First-principles data

When a (010)-oriented surface of monoclinic As4 Ca1 In2 Sr2 [C2/m, No. 12] (8.5 Å film) is calculated with HISS, the computed band gap is 0.4 eV. When the neutral As_{N} defect in orthorhombic As2 Ga1 In3 N2 [Cmm2, No. 35] (32-atom cell, from the pure elements) is calculated with HSE06 (remark: doubtful: it includes the strain energy of another functional's geometry), the formation energy is -1.4 eV.